{"compound": "CuTi3", "space_group": "#223", "method": "PET-OMAD-S (machine-learned potential)", "remark": "without LO-TO splitting", "top zone-centre optical mode [cm-1]": 265}
{"compound": "ZnNbTi2", "space_group": "#225", "method": "PBEsol", "remark": "without LO-TO splitting", "top zone-centre optical mode [cm-1]": 236}
{"compound": "SnGaInSrO6", "space_group": "#146", "method": "r2SCAN+D3(BJ)-ATM", "remark": "without LO-TO splitting", "top zone-centre optical mode [cm-1]": 672}
{"compound": "TlInZnSiTe4", "space_group": "I222", "system": "+1.5% uniaxial strain along [100], other dimensions held", "method": "PBEsol", "remark": "without LO-TO splitting", "top zone-centre optical mode [cm-1]": 331}